Calculated properties

Compound & Symmetry & measured & Method & Result \\
\hline
HfTa3N6 & P21/m & - & r2SCAN & density 13.14 g/cm³; energy above competing phases 52 meV/atom; cohesive energy 7.27 eV/atom; states at Fermi level 0.13 per eV per atom \\
hexagonal ZrN & P6$_{3}$/mmc, hexagonal & ZrN (B1, Fm-3m): density = 7.3 g/cm³ (X-ray); ZrN (NaCl type, Fm-3m): cohesive energy = 7.52 eV per atom & r2SCAN & density 7.23 g/cm³; cohesive energy 7.19 eV/atom; states at Fermi level 0.10 per eV per atom \\
InNbTeO5(TeO3) & Pca21 & - & r2SCAN & density 6.10 g/cm³; energy above competing phases -7 meV/atom; cohesive energy 4.80 eV/atom \\
tetragonal Zr$_{4}$PdCd & P4/mmm, tetragonal & - & PBEsol & density 7.85 g/cm³; energy above competing phases 14 meV/atom; states at Fermi level 0.82 per eV per atom \\
orthorhombic Na$_{2}$Al$_{2}$Si$_{3}$O$_{10}$ & Fdd2, orthorhombic & - & r2SCAN & density 2.18 g/cm³; energy above competing phases 57 meV/atom; cohesive energy 5.98 eV/atom \\
triclinic AgMg$_{3}$Cr$_{8}$F$_{48}$ & P$\bar{1}$, triclinic & - & r2SCAN+U+rVV10 & density 3.48 g/cm³; energy above competing phases 7 meV/atom \\
hexagonal UAu$_{2}$ & P6/mmm, hexagonal & - & r2SCAN & density 16.73 g/cm³; energy above competing phases -100 meV/atom; cohesive energy 4.59 eV/atom; states at Fermi level 0.39 per eV per atom \\
orthorhombic AgPS & Pbcn, orthorhombic & - & r2SCAN & density 4.54 g/cm³; energy above competing phases 22 meV/atom; cohesive energy 3.24 eV/atom \\
tetragonal Ga$_{4}$SnSb$_{2}$Se & I$\bar{4}$2m, tetragonal & - & r2SCAN & density 5.36 g/cm³; energy above competing phases 44 meV/atom; cohesive energy 3.01 eV/atom \\
cubic Ba$_{24}$W$_{7}$TeO$_{48}$ & Fm$\bar{3}$m, cubic & - & HSE06 & density 6.60 g/cm³; energy above competing phases 96 meV/atom \\
tetragonal MgZnS$_{2}$ & I$\bar{4}$2d, tetragonal & - & r2SCAN & density 3.03 g/cm³; energy above competing phases 27 meV/atom; cohesive energy 3.58 eV/atom \\
Eu3CdO & Pm-3m & - & r2SCAN & density 7.66 g/cm³; energy above competing phases 0 meV/atom; cohesive energy 3.50 eV/atom; states at Fermi level 1.29 per eV per atom \\